Calculations on Nb2YO5N [Pnma] with HSE06 yield a magnetic moment of 0.0 μB/atom. With r2SCAN, we obtain for Ti2ZrO [Cmmm] a shear modulus of 97 GPa and a Young's modulus of 241 GPa. Measurements on RuAs2 (Pnnm) find a density of 8.364 g/cm³ (loellingite, 298 K). With r2SCAN+rVV10, we obtain for anduoite (RuAs2) a density of 8.31 g/cm³, an energy above competing phases of -143 meV/atom and a cohesive energy of 4.74 eV/atom. With r2SCAN, we obtain for a Co4HfMg(100) slab [F-43m] a work function of 4.0 eV. With r2SCAN+rVV10, we obtain for In4CdP4Se [R3m] a shear modulus of 29 GPa and a Young's modulus of 76 GPa. With the study of a defect (r2SCAN+rVV10, against HSE06's band edges), we obtain for a H interstitial defect in BiSb3Te6 [R-3m] a defect's formation energy in mid-gap, under the growth that favours it of 1.68 eV. Calculations on a Sn3SbSe6(10-1) slab [P21/m] with r2SCAN+rVV10 (remark: perhaps lowered by a distortion) yield a surface energy of 0.2 J/m2. Calculations on TaVC [P3m1] with r2SCAN+rVV10 yield a magnetic moment of 0.0 μB/atom. Calculations on La4Ir2Br [R-3m] with r2SCAN+D4 yield a bulk modulus of 37 GPa. With r2SCAN, we obtain for a neutral O vacancy in Ba3Ga4O9 [P-1] a change of the net moment by a vacancy of 0.00 μB. With r2SCAN, we obtain for Pt2Ge3 [Pnma] (remark: another defect is cheaper) an energy of the cheapest swap of two unlike atoms of 2.72 eV. With r2SCAN, we obtain for the (010) surface of orthorhombic CaZrO3 [Pnma] (remark: from the mean of two faces 1.3 eV apart; about 1.2 eV more on a face of like energy) a semilocal electron affinity of 1.08 eV and a semilocal ionisation energy of 5.66 eV. With r2SCAN, we obtain for Ra2Mg17 [R-3m] a volume of 27 Å³/atom. Calculations on the (110) surface of V6CrSi [Pm-3] with r2SCAN yield a surface energy of 2.9 J/m2. In the lab, FeNdO3 (Pnma) shows a density of 6.97 g/cm³ (orthorhombic perovskite, X-ray density). With r2SCAN+U, we obtain for FeNdO3 [Pnma] a density of 6.90 g/cm³ and an energy above competing phases of -37 meV/atom. Calculations on Ti7SnC16O48 [P-1] with r2SCANh yield a volume of 12 Å³/atom.